{"compound": "monoclinic hafnia", "space_group": "P2_1/c, #14", "system": "Mo_{Hf}, net spin 1 μB at charge +1 and 2 μB at charge 0", "method": "DD-r2SCAN + one-dimensional multiphonon theory with HSE06 coupling", "remark": "the host also self-traps holes; from an extrapolated curve; such values missed their lab check badly, and real capture can be far faster", "direct multiphonon hole capture cross-section at 300 K, charge state 0 [cm²]": 2.8e-23}